Computed values

When Zr on Hf's site next to interstitial O in monoclinic HfO2 (P21/c) (charge +1, spin 1/2, about C1 symmetry, nucleus: O with 1 O at 1.37 Å, 1 Zr at 2.18 Å and 2 Hf at 2.58 to 2.78 Å, part of the defect and with the most spin) is calculated with r2SCAN on HSE06 geometries (remark: this charge is never the stable one), the net spin on the atom (in its Voronoi cell) is 0.498 electrons. We ran PBEsol on HSE06 geometries on the O–O complex (Oᵢ–Oᵢ) in C-type yttrium oxide (charge +1, spin 1/2, about C1 symmetry, nucleus: Y with 6 O at 2.16 to 2.32 Å, 2.3 Å from the atom with the most spin) and found that its net spin on the atom (in its Voronoi cell) is -0.003 electrons. When Al on Si's site next to Sn on Si's site in alpha-quartz SiO2 (P3221) (charge 0, spin 1/2, about C1 symmetry, nucleus: Si with 4 O at 1.59 to 1.62 Å, 3.34 Å from the atom with the most spin) is calculated with r2SCAN on HSE06 geometries (remark: HSE06, which gave the structure, may spread the hole too far), the net spin on the atom (in its Voronoi cell) is -0.001 electrons. We ran HSE06 on the vacancy–S complex (V_Si–S_C) in 4H-silicon carbide (P6₃mc) (4H polytype, charge 0, spin 1, on the hexagonal site of C and the hexagonal site of Si, about Cs symmetry, nucleus: Si with 4 C at 1.83 to 1.91 Å, 1.83 Å from the atom with the most spin, mean of 2 alike, the higher in isotropic coupling's size of 2 such) and found that its net spin on the atom (in its Voronoi cell) is 0.010 electrons, its net s spin on the atom (in its PAW sphere) is -0.003 electrons, its net p spin on the atom (in its PAW sphere) is -0.005 electrons and its net d spin on the atom (in its PAW sphere) is 0.011 electrons.